Calculated properties

1. SiH3CH3(ads) → CH3(ads) + SiH3(ads) on Si-terminated MoSi2(112) (tetragonal phase) precovered with 9.7×10¹⁴ CO per cm², lateral cell area: 1.24 nm²: rev-vdW-DF2 (remark: this method missed its lab check on clean surfaces' barriers; the surface itself rearranges; the layer rearranges into a lower form than its reference; an adsorbed state may be short-lived; the layer has a lower arrangement that the search missed; the barrier may be too high, as the path starts above the reactants' lowest state; counts from the reactant's rearranged layer; the top may be too high, as its layer is in a higher form than the reactant's; may include a further rebuilding of the surface; only an estimate, as no saddle converged) activation barrier from the adsorbed reactant 2.66 eV
2. the reaction SiH3N(CH3)2* → N(CH3)2* + SiH3* on Co/Si-terminated CoSi(100) precovered with 4.3 PF3 per nm², 1.17 nm² cell: r2SCAN+rVV10//rev-vdW-DF2 (remark: the same calculation in rev-vdW-DF2 missed its lab check on clean surfaces' barriers; an adsorbed state may be short-lived; only an estimate, as no saddle converged; the slab's lower magnetic state isn't used) activation barrier from the adsorbed reactant 1.88 eV